First-principles data

- α-cristobalite SiO2(101) with 4.9 Cl per nm², reaction Mo(PhEt)2 → Mo(PhEt)* + PhEt (Mo(PhEt)2 = bis(ethylbenzene)molybdenum), 1.63 nm² cell, gas at 10 Pa: transition-state theory on HSE06-D3(BJ)//r2SCAN+rVV10 (remark: r2SCAN+rVV10 missed its lab check on sticking probabilities; a higher saddle may lie on the way; a lower path may exist; an upper limit) log10 of the net rate per site in s⁻¹, ignoring competing reactions (150 °C) -23.3, log10 of the net rate per site in s⁻¹, ignoring competing reactions (250 °C) -19.0, log10 of the net rate per site in s⁻¹, ignoring competing reactions (350 °C) -16.0, log10 of the net rate per site in s⁻¹, ignoring competing reactions (450 °C) -13.9
- clean Pt(111), reaction Hf(NMe2)4 → C8H23HfN4* + H* (by C-H scission; Hf(NMe2)4 = tetrakis(dimethylamido)hafnium) at a full inhibitor layer of pyridine (bound by pyridine → C5H4N* + ½ H2; 4.2 per nm²), 1.67 nm² supercell, gas pressure 10 Pa: transition-state theory on optB88-vdW//r2SCAN+rVV10 (remark: not checked against measurements; a product has no bond to the surface, and might desorb; assumes that the H is carried off; no saddle was found; the inhibitors move aside, over an unknown barrier; the products lie above the transition state; with estimated vibrations) log10 of the net rate per site in s⁻¹, ignoring competing reactions (150 °C) -13.0, log10 of the net rate per site in s⁻¹, ignoring competing reactions (250 °C) -11.5, log10 of the net rate per site in s⁻¹, ignoring competing reactions (350 °C) -10.4
- clean Cu(111), reaction SiH2(NEt2)2 → C8H21N2Si* + H* (by C-H scission; SiH2(NEt2)2 = bis(diethylamino)silane) at a full inhibitor layer of aniline (bound by aniline → C6H6N* + ½ H2; 5.4 per nm²), less one molecule per cell,, 1.48 nm² supercell, gas pressure 10 Pa: transition-state theory on r2SCAN+rVV10 (remark: not checked against measurements; assumes that the H is carried off; with estimated vibrations) log10 of the net rate per site in s⁻¹, ignoring competing reactions (150 °C) -19.9, log10 of the net rate per site in s⁻¹, ignoring competing reactions (250 °C) -16.6, log10 of the net rate per site in s⁻¹, ignoring competing reactions (350 °C) -14.4
- Ru(0001) with 1 ML of H in fcc hollow sites, reaction MoOCl4 → MoCl4* + O*, 1.01 nm² supercell, gas pressure 10 Pa: transition-state theory on optB88-vdW//r2SCAN+rVV10 (remark: r2SCAN+rVV10 missed its lab check on sticking probabilities; another reaction may be faster; crowded by its periodic images; the adsorbed molecule is an ion; the product can fall back, so it assumes a further step that takes 1 s; with estimated vibrations) log10 of the net rate per site in s⁻¹, ignoring competing reactions (150 °C) -15.0, log10 of the net rate per site in s⁻¹, ignoring competing reactions (250 °C) -14.4, log10 of the net rate per site in s⁻¹, ignoring competing reactions (350 °C) -14.0, log10 of the net rate per site in s⁻¹, ignoring competing reactions (450 °C) -13.7
- bare TiN(100) surface, reaction Mo(CO)6 → Mo(CO)5* + CO* at a full inhibitor layer of trichloro(propyl)silane (bound by Si(nPr)Cl3 → SiC3H7Cl2* + Cl*; 1.7 per nm²), less one molecule per cell,, 1.78 nm² supercell, gas pressure 10 Pa: transition-state theory on rev-vdW-DF2//r2SCAN+rVV10 (remark: not checked against measurements; its electronic state is in doubt; the product can fall back, so it assumes a further step that takes 1 s; with estimated vibrations) log10 of the net rate per site in s⁻¹, ignoring competing reactions (150 °C) -11.6, log10 of the net rate per site in s⁻¹, ignoring competing reactions (250 °C) -12.4, log10 of the net rate per site in s⁻¹, ignoring competing reactions (350 °C) -13.0
- (2×1)-O/Mo(110) with 1/2 ML of O at 3-fold sites, reaction Hf(NEtMe)4 → Hf(NEtMe)3* + NEtMe* (Hf(NEtMe)4 = tetrakis(ethylmethylamido)hafnium), 1.12 nm² supercell, gas pressure 10 Pa: transition-state theory on optB88-vdW//r2SCAN+rVV10 (remark: r2SCAN+rVV10 missed its lab check on sticking probabilities; a lower path may exist; crowded by its periodic images; the product can fall back, so it assumes a further step that takes 1 s) log10 of the net rate per site in s⁻¹, ignoring competing reactions (150 °C) -1.7, log10 of the net rate per site in s⁻¹, ignoring competing reactions (250 °C) -1.5, log10 of the net rate per site in s⁻¹, ignoring competing reactions (350 °C) -1.5, log10 of the net rate per site in s⁻¹, ignoring competing reactions (450 °C) -3.6
- clean a-Al₂O₃ surface, reaction [C6H6N]* + Ru(tmm)(CO)3 → [C6H6N]Ru(tmm)(CO)2* + CO (Ru(tmm)(CO)3 = tricarbonyl(trimethylenemethane)ruthenium) at a full inhibitor layer of aniline (bound by aniline → C6H6N* + H*; 2.7 per nm²), 1.11 nm² supercell, gas pressure 10 Pa: transition-state theory on ωB97M-V//r2SCAN+rVV10 (remark: not checked against measurements; an unconfirmed saddle; one patch of a glass that a learned potential made; with estimated vibrations) log10 of the net rate per site in s⁻¹, ignoring competing reactions (150 °C) -12.6, log10 of the net rate per site in s⁻¹, ignoring competing reactions (250 °C) -10.1, log10 of the net rate per site in s⁻¹, ignoring competing reactions (350 °C) -8.4
- amorphous HfO2 with 6.7 OH per nm², reaction O-H* + MoCl5 → O-MoCl4* + HCl at a full inhibitor layer of bis(dimethylamino)dimethylsilane (bound by SiMe2(NMe2)2 + H* → SiC4H12N* + C2H7N; 1.7 per nm²), less one molecule per cell,, 1.19 nm² cell, gas at 10 Pa: transition-state theory on rev-vdW-DF2//r2SCAN+rVV10 (remark: not checked against measurements; an unconfirmed saddle; its electronic state is in doubt; one patch of a glass that a learned potential made; with estimated vibrations) log10 of the net rate per site in s⁻¹, ignoring competing reactions (250 °C) 4.1, log10 of the net rate per site in s⁻¹, ignoring competing reactions (400 °C) 4.1, log10 of the net rate per site in s⁻¹, ignoring competing reactions (550 °C) 4.0
- amorphous MoO3 with 4.1 OH per nm² (a model of molybdenum's native oxide), reaction Mo(MeCp)(CO)2(NO) → Mo(CO)2(NO)* + MeCp* (Mo(MeCp)(CO)2(NO) = dicarbonyl(methylcyclopentadienyl)(nitrosyl)molybdenum), 1.46 nm² cell, gas at 10 Pa: transition-state theory on rev-vdW-DF2//r2SCAN+rVV10 (remark: this method missed its lab check on sticking probabilities; a lower path may exist; a structure isn't fully relaxed; one patch of a glass that a learned potential made; other bonds change too; the saddle may be that of another motion; with estimated vibrations) log10 of the net rate per site in s⁻¹, ignoring competing reactions (150 °C) -19.9, log10 of the net rate per site in s⁻¹, ignoring competing reactions (250 °C) -16.6, log10 of the net rate per site in s⁻¹, ignoring competing reactions (350 °C) -14.4, log10 of the net rate per site in s⁻¹, ignoring competing reactions (450 °C) -12.7
- clean Co(0001), reaction Ru(PhEt)(Et-chd) → Ru(PhEt)* + Et-chd* (Ru(PhEt)(Et-chd) = (1-ethyl-1,4-cyclohexadiene)(ethylbenzene)ruthenium), 1.47 nm² supercell, gas pressure 10 Pa: transition-state theory on rev-vdW-DF2//r2SCAN+rVV10 (remark: this method missed its lab check on sticking probabilities; crowded by its periodic images; from a constrained structure, not a true saddle; the adsorbed molecule has a nearly broken bond; with estimated vibrations) log10 of the net rate per site in s⁻¹, ignoring competing reactions (150 °C) -1.7, log10 of the net rate per site in s⁻¹, ignoring competing reactions (250 °C) 1.4, log10 of the net rate per site in s⁻¹, ignoring competing reactions (350 °C) 3.4, log10 of the net rate per site in s⁻¹, ignoring competing reactions (450 °C) 3.9
- Si₀.₅Ge₀.₅(100):OH,H with OH on Si and H on Ge in each dimer, alternating sides along the row, reaction Ge-H* + MoCl5 → Ge-MoCl4* + HCl, 1.22 nm² supercell, gas pressure 10 Pa: transition-state theory on rev-vdW-DF2//r2SCAN+rVV10 (remark: this method missed its lab check on sticking probabilities; a higher saddle may lie on the way; an unconfirmed saddle; one random arrangement of the alloy; with estimated vibrations) log10 of the net rate per site in s⁻¹, ignoring competing reactions (150 °C) 3.4, log10 of the net rate per site in s⁻¹, ignoring competing reactions (250 °C) 4.1, log10 of the net rate per site in s⁻¹, ignoring competing reactions (350 °C) 3.9, log10 of the net rate per site in s⁻¹, ignoring competing reactions (450 °C) 3.6
- clean Rh(111), reaction Hf(NMe2)4 → C8H23HfN4* + H* (by C-H scission; Hf(NMe2)4 = tetrakis(dimethylamido)hafnium) at a full inhibitor layer of (dimethylamino)trimethylsilane (bound by SiMe3(NMe2) → SiC5H14N* + ½ H2; 2.0 per nm²), less one molecule per cell,, 0.99 nm² supercell, gas pressure 10 Pa: transition-state theory on rev-vdW-DF2//r2SCAN+rVV10 (remark: not checked against measurements; assumes that the H is carried off; its electronic state is in doubt; r2SCAN+rVV10's magnetism here may be an artefact; with estimated vibrations) log10 of the net rate per site in s⁻¹, ignoring competing reactions (150 °C) 1.3, log10 of the net rate per site in s⁻¹, ignoring competing reactions (250 °C) -0.3, log10 of the net rate per site in s⁻¹, ignoring competing reactions (350 °C) -1.3
- bare CoSi2(111), ending in a Si-Co-Si trilayer, reaction Ru(tmm)(CO)3 → Ru(tmm)(CO)2* + CO* (Ru(tmm)(CO)3 = tricarbonyl(trimethylenemethane)ruthenium) at a full inhibitor layer of (dimethylamino)trimethylsilane (bound by SiMe3(NMe2) → SiC5H14N* + H*; 2.7 per nm²), less one molecule per cell,, 1.10 nm² cell, gas at 10 Pa: transition-state theory on optB88-vdW//r2SCAN+rVV10 (remark: not checked against measurements; from a constrained structure, not a true saddle; the top may be a constrained point on the way into the layer; with estimated vibrations) log10 of the net rate per site in s⁻¹, ignoring competing reactions (150 °C) -8.2, log10 of the net rate per site in s⁻¹, ignoring competing reactions (250 °C) -7.0, log10 of the net rate per site in s⁻¹, ignoring competing reactions (350 °C) -6.1
- amorphous InGaZnO₄ with 6.9 OH per 100 Å² of surface, reaction O-H* + Ru(EtCp)2 → O-Ru(EtCp)* + EtCpH (Ru(EtCp)2 = bis(ethylcyclopentadienyl)ruthenium) at a full inhibitor layer of aniline (bound by aniline + OH* → C6H6N* + H2O; 4.3 per nm²), less one molecule per cell,, 1.16 nm² supercell, gas pressure 10 Pa: transition-state theory on rev-vdW-DF2//r2SCAN+rVV10 (remark: not checked against measurements; a spectator ligand has slipped on or left its metal; an upper limit; assumes that the by-product leaves freely; crowded by its periodic images; from a constrained structure, not a true saddle; one patch of a glass that a learned potential made; the final products' energy is unknown; the slab has a lower form; with estimated vibrations) log10 of the net rate per site in s⁻¹, ignoring competing reactions (150 °C) -34.0, log10 of the net rate per site in s⁻¹, ignoring competing reactions (250 °C) -27.8, log10 of the net rate per site in s⁻¹, ignoring competing reactions (350 °C) -23.6
- hydroxylated hexagonal La₂O₃(0001) slab with a surface OH concentration of 10.0 nm⁻², reaction [C6H6N]* + MoO2Cl2 → Cl* + [C6H6N]MoO2Cl at a full inhibitor layer of aniline (bound by aniline + OH* → C6H6N* + H2O; 3.3 per nm²), 1.20 nm² supercell, gas pressure 10 Pa: transition-state theory on optB88-vdW//r2SCAN+rVV10 (remark: not checked against measurements; from a constrained structure, not a true saddle; other bonds change too; the constraint may raise the top; the separated products may be too high; the slab has a lower form; the surface has many forms, and lower ones may exist; with estimated vibrations) log10 of the net rate per site in s⁻¹, ignoring competing reactions (250 °C) 0.7, log10 of the net rate per site in s⁻¹, ignoring competing reactions (400 °C) 0.3, log10 of the net rate per site in s⁻¹, ignoring competing reactions (550 °C) 0.0
- bare tetragonal W₂N(001), β-Mo₂N-type, reaction Ru(tmm)(CO)3 → Ru(tmm)(CO)2* + CO* (Ru(tmm)(CO)3 = tricarbonyl(trimethylenemethane)ruthenium), 1.46 nm² supercell, gas pressure 10 Pa: transition-state theory on rev-vdW-DF2//r2SCAN+rVV10 (remark: this method missed its lab check on sticking probabilities; an unconfirmed saddle; its electronic state is in doubt; the adsorbed molecule has a nearly broken bond; the product can fall back, so it assumes a further step that takes 1 s; the saddle may be that of another motion; the slab has a lower form; with estimated vibrations) log10 of the net rate per site in s⁻¹, ignoring competing reactions (150 °C) 3.6, log10 of the net rate per site in s⁻¹, ignoring competing reactions (250 °C) 3.0, log10 of the net rate per site in s⁻¹, ignoring competing reactions (350 °C) 2.5, log10 of the net rate per site in s⁻¹, ignoring competing reactions (450 °C) 2.1